Simulation summary

[our DFT code (PBE)] Mo Σ5(210) STGB with B–H co-segregation: interfacial energy of the grain boundary = -1.32 J/m2, grain-boundary embrittlement energy E_emb = -0.237 eV per solute, dilation perpendicular to the boundary plane = 0.563 angstrom
[our DFT code (PBE)] Co Σ5(310) STGB with B–Zr co-segregation: interfacial energy of the grain boundary = -1.26 J/m2, ΔE_seg = -1.54 eV per solute, dilation perpendicular to the boundary plane = 1.22 angstrom
[VASP (PBEsol)] Rh Σ5(310) with two B: interfacial energy of the grain boundary = -0.288 J/m2, work of separation W_sep = 5.11 J/m2, dilation perpendicular to the boundary plane = 0.695 angstrom
[VASP (PBEsol)] Au Σ5(310) with two Bi: interfacial energy of the grain boundary = -0.453 J/m2, work of separation W_sep = 1.12 J/m2, dilation perpendicular to the boundary plane = 2.13 angstrom
[VASP (PBEsol)] Al Σ5(310) with Co and Y: interfacial energy of the grain boundary = -0.726 J/m2, work of separation W_sep = 2.35 J/m2, ΔE_seg = -1.03 eV per solute
[PBE] Ni Σ5(310) with B and Hf: interfacial energy of the grain boundary = -1.18 J/m2, ΔE_seg = -1.50 eV per solute, grain-boundary embrittlement energy E_emb = -0.648 eV per solute, segregation energy E_seg of the most weakly bound solute atom = -1.18 eV
[VASP (PBEsol)] Fe Σ5(210) STGB with B–Zr co-segregation: interfacial energy of the grain boundary = -2.10 J/m2, ΔE_seg = -2.13 eV per solute, dilation perpendicular to the boundary plane = 1.25 angstrom
[PBE] Σ7(21-30) grain boundary in titanium with segregated copper: interfacial energy of the grain boundary = 0.458 J/m2, ΔE_seg = -0.396 eV per solute, segregation energy E_seg of the most weakly bound solute atom = -0.396 eV, dilation perpendicular to the boundary plane = 0.391 angstrom
[PBE] V Σ5(210) GB + Hf: interfacial energy of the grain boundary = 0.587 J/m2, ΔE_seg = -0.756 eV per solute, grain-boundary embrittlement energy E_emb = 0.240 eV per solute, segregation energy E_seg of the most weakly bound solute atom = -0.756 eV
[PBE] Σ5(210) GB in W with two B solutes: interfacial energy of the grain boundary = -2.88 J/m2, grain-boundary embrittlement energy E_emb = -0.437 eV per solute, segregation energy E_seg of the most weakly bound solute atom = -3.28 eV, dilation perpendicular to the boundary plane = 0.647 angstrom
[our DFT code (PBE)] zirconium Σ7(21-30) grain boundary co-doped with beryllium and nickel: interfacial energy of the grain boundary = -0.452 J/m2, ΔE_seg = -1.37 eV per solute, dilation perpendicular to the boundary plane = 0.496 angstrom
[PBE] Al Σ11(113) with B and C: interfacial energy of the grain boundary = -0.321 J/m2, ΔE_seg = -0.637 eV per solute, segregation energy E_seg of the most weakly bound solute atom = -0.707 eV, dilation perpendicular to the boundary plane = 0.332 angstrom
[VASP (PBEsol)] Fe Σ5(210) with S and Y: interfacial energy of the grain boundary = -1.85 J/m2, ΔE_seg = -2.00 eV per solute, dilation perpendicular to the boundary plane = 1.91 angstrom
[PBE] Σ5(210) GB in Al with two Co solutes: interfacial energy of the grain boundary = -0.479 J/m2, ΔE_seg = -1.16 eV per solute, segregation energy E_seg of the most weakly bound solute atom = -1.32 eV, dilation perpendicular to the boundary plane = 0.671 angstrom
[PBE] Pd Σ11(113) GB with Zr solute: interfacial energy of the grain boundary = 0.286 J/m2, ΔE_seg = -0.061 eV per solute, segregation energy E_seg of the most weakly bound solute atom = -0.061 eV, dilation perpendicular to the boundary plane = 0.620 angstrom
[our DFT code (PBE)] titanium Σ7(21-30) grain boundary co-doped with calcium and chlorine: interfacial energy of the grain boundary = -0.430 J/m2, ΔE_seg = -1.20 eV per solute